compound & space group & functional & DOS near E_F (about ±0.2 eV) [states/eV per atom] \\
\hline
Ta3W5 & #65 & r2SCAN meta-GGA & 0.490 \\